Simulation summary

compound  space group  system  method  remark  ω_max(Γ) [cm^-1]
Al1 Nb1 Rh1 Ru1  I-4m2, #119  constrained to the NbRuNiAl lattice  SevenNet-l3i5 (machine-learned potential)  without LO-TO splitting  316
Au1 Ba1 Ga2 In1  Imm2, #44  -  DFT-PBEsol  without LO-TO splitting  177
alpha-krypton difluoride  -  4 GPa  HSE06+D3  without LO-TO splitting  536
Sc2 Te1  P4/nmm, #129  -  DFT-r2SCAN  doubtful: it relaxed to a cell whose proportions differ from the given one's by over 8%; without LO-TO splitting  221
Ge4SSeTe2  R3m  -  MACE-MPA-0 (machine-learned potential)  without LO-TO splitting  221
Al2 As1 Ga2 P3  P3m1, #156  -  DFT-r2SCAN  without LO-TO splitting  451
S3 Se1 Te2 Zr3  P31m, #157  -  r2SCAN+D3(BJ)  without LO-TO splitting  300
3R-tantalum diselenide  R3m, #160  -  rVV10  without LO-TO splitting  237
Au1 Ni5 Sn6  R-3, #148  12 GPa  DFT-PBEsol  without LO-TO splitting  302
SiAs (silicon arsenide)  I4mm, #107  -  DFT-PBEsol  without LO-TO splitting  329
C2 Ge1 Sn1 Y6  Fm-3m, #225  -  DFT (LDA)  without LO-TO splitting  512
Al8 Co1 Nb2  P4/mmm, #123  -  MACE-MPA-0 (machine-learned potential)  without LO-TO splitting  398
Fe1 Rh2 Sc3  P4/mmm, #123  -  HSE03  doubtful; without LO-TO splitting  310
Mg3CuS3Se  Cm  on the lattice of Mg3CdS3Se  DFT-r2SCAN  without LO-TO splitting  324
Mo1 Se2 Te2 V1  P3m1, #156  -  r2SCAN+rVV10  without LO-TO splitting  332
Br6 Pb2 Sn1  R-3m, #166  -  DFT (LDA)  without LO-TO splitting  168